cubic Y<sub>2</sub>O<sub>3</sub>, Zr<sub>Y</sub>–V<sub>O</sub> complex, charge 0, spin 1/2, on the Y site with 6 O at a mean 2.28 Å, about C1 symmetry, nucleus: Y with 5 O at 2.23 to 2.32 Å, 4.3 Å from the atom with the most spin / PBEsol on HSE06 geometries (remark: the isotropic part lacks core polarization) / ⁸⁹Y isotropic hyperfine coupling constant: -36.2 MHz / anisotropic ⁸⁹Y hyperfine parameter b (A∥ = a + 2b): -3.41 MHz